Calculated properties

[r²SCAN+rVV10] Ge(111):H with one H on every top-layer Ge atom, after uptake of 1.6 HF per nm², 1.25 nm² cell (remark: a rebuilt layer, which a real surface needn't reach; from a provisional projection): initial-state average ICOHP of the back bonds to Ge left unbroken, for surface Ge that gains 1 added F neighbors = -5.29 eV, back-bond strength as mean ICOHP after modification, intact Ge–Ge bonds of surface Ge bonded to 1 added F = -5.29 eV